Simulation summary

monoclinic ZnGaInO4 [P2/m, no. 10], substitutional Sb impurity at the Ga site (SbGa), with its cations ordered, net spin 0 μB at charge +2 and 1 μB at charge +1
functional: r2SCAN
remark: one charge is never the lowest (negative U); such energies were too low in their lab check
optical ionization energy (vertical) for electron detrapping from charge +1: 1.27 eV
classical (Franck-Condon) emission energy for radiative hole capture at charge +1: 0.52 eV

the gas-phase ion-pair formation e⁻ + NiH → Ni⁺ + H⁻ + e⁻
functional: ωB97M-V//ωB97X-D3(BJ)
remark: not checked against measurements; the double hybrid and the other functionals disagree
thermodynamic threshold (T = 0 K): 9.71 eV

regular O atom near the interface of amorphous SiO2 on β-Ga2O3(-201), 1.3 Å into the amorphous SiO2 from interface 2, total charge +1, reaction: among the atoms of O-H, a step that breaks Ga-O, Ga-O and O-H and forms O-H
functional: HSE06
remark: one path at one site in one model; a more direct path may be much lower; the products have a lower arrangement; not checked against measurements
reverse activation energy: 0.13 eV

the aqueous conversion of [Sc(OH)4(H2O)2]⁻ (distorted octahedral, singlet) to [Sc(OH)4(H2O)]⁻ (trigonal bipyramidal, singlet), balanced by liquid water
functional: LC-ωPBE-D3(BJ)/SMD//B3LYP-D4 with no outer waters
remark: not checked against measurements
standard ΔG at 25 °C: -18.8 kJ/mol

aqueous half-reaction [Fe(C5H7O2)(H2O)4]²⁺ + e⁻ ⇌ [Fe(C5H7O2)(H2O)4]⁺, ligand, in any protonation state: acetylacetonate
functional: r2SCAN-D4/SMD//B3LYP-D4 with no outer waters and a literature proton hydration energy
remark: the same calculation in ωB97M-V/SMD missed its lab check; the method's mean absolute error on like measurements is 0.26 V
standard reduction potential E° versus the standard hydrogen electrode: 0.50 V

NH3(ad) → NH2(ad) + H(ad) on EtCp/Ru(0001) (EtCp precoverage 1.3 × 10¹⁴ cm⁻²), 1.59 nm² cell
functional: RPBE//rev-vdW-DF2
activation energy from the adsorbed reactant: 1.45 eV
E_a of the reverse step, with the products adsorbed apart as the reference: 1.51 eV

clean Si0.5Ge0.5(001)-2×1, strained to the lattice of Si (−2.0%), reaction PH3(g) → PH2* + H* (dissociative adsorption) at the two atoms of one dimer (bare Si and bare Si), 2.36 nm² cell
functional: r2SCAN+rVV10
remark: one random arrangement of the alloy
ZPE shift of the forward reaction barrier, from the adsorbed state: -0.09 eV
ΔE_ZPE of the TS with respect to the separated reactants: 0.00 eV
zero-point energy correction to the adsorption energy before reaction: 0.09 eV
ZPE contribution to the overall reaction energy, from the separated reactants to the product: 0.06 eV

cleavage of the LaCl2–Cl bond in gas-phase LaCl3
functional: CCSD(T)//ωB97X-D3(BJ)
remark: not checked against measurements
BDE(0 K): 5.27 eV

amorphous Si3N4 with 4.3 NH2 and 4.3 NH per nm², reaction [C5H7O2]* + Ru(PhEt)(Et-chd) → [C5H7O2]Ru(PhEt)* + Et-chd (Ru(PhEt)(Et-chd) = (1-ethyl-1,4-cyclohexadiene)(ethylbenzene)ruthenium) at a full inhibitor layer of acetylacetone (enol) (bound by Hacac + NH2* → C5H7O2* + NH3; 3.4 per nm²), 1.16 nm² cell, gas at 10 Pa
functional: transition-state theory on HSE06-D3(BJ)//r2SCAN+rVV10
remark: not checked against measurements; from a constrained structure, not a true saddle; its edge-sharing tetrahedra may be unusually reactive; one patch of a glass that a learned potential made; the products lie above the transition state; the slab has a lower form; with estimated vibrations
log10 of the reaction probability per surface collision at 250 °C: -25.1

gas-phase reaction Si(OMe)3(OiPr) → Si(OH)(OMe)3 + propene
functional: ωB97M-V//PBE0-D3(BJ)
remark: not checked against measurements
heat of reaction at 298 K (ΔH, negative if exothermic): 63.5 kJ/mol
ΔG (298 K, 1 bar): 9 kJ/mol
ΔG (500 K, 1 bar): -31 kJ/mol
ΔG (700 K, 1 bar): -71 kJ/mol

amorphous In-Ga oxide (In:Ga = 1:1), Ga atom (bonded to 4 O; 3.56 Å from the defect) at an O vacancy holding one H (charge -1; as H on metal; the missing O was bonded to 3 In and 1 Ga; nearest metals Ga at 1.7 Å, In at 1.8 Å, In at 2.5 Å, Ga at 3.6 Å and Ga at 3.7 Å)
functional: HSE06 on r2SCAN geometries
remark: such values missed their lab check; a learned potential made the glass; metals trap two of the electrons, and in HSE06 such forms are almost never as stable as charge +1
C_Q (e²qQ/h) of ⁷¹Ga: 10.8 MHz

bare Ir(111) surface, Cl atom (bonded to 3 Ir of the surface) of reacted Si2Cl6 (split into Cl2Si (on Ir), Cl3Si (on Ir) and Cl (on Ir)), coverage 0.98 per nm²
functional: PBEsol ΔSCF on r2SCAN+rVV10 geometries
remark: its lab check passed, but had no case like this; other products may be lower
binding energy E_b of the chlorine 2p3/2 level with respect to the Fermi energy after calibration to one experimental line: 198.85 eV

amorphous 3:1:1 indium-gallium-zinc oxide, O atom (bonded to 3 In at 2.06 to 2.17 Å), defect-free, quenched sample 1
functional: LAK on r2SCAN geometries
remark: such values missed their lab check; a learned potential made the glass
¹⁷O NMR quadrupolar coupling parameter C_Q: 5.81 MHz

sigma-phase AlTa2
functional: r2SCAN+rVV10//rev-vdW-DF2
ΔH_f(298 K), harmonic approximation: -0.293 eV atom⁻¹

electron-impact ion-pair formation from gas-phase SnF2Br2 giving SnF2Br⁺ and Br⁻
functional: PBE0-D3(BJ)//ωB97X-D3(BJ)
remark: not checked against measurements
thermodynamic threshold (T = 0 K): 9.03 eV

substitutional Co on the Al sublattice at the Σ5 (310)/[001] STGB in θ-CuAl2, substituting for Al 1.6 Å from the boundary plane, one solute atom per 0.91 nm²
functional: r2SCAN
remark: not checked against measurements
solute binding energy relative to a substitutional site in bulk CuAl2, negative if bound: -0.11 eV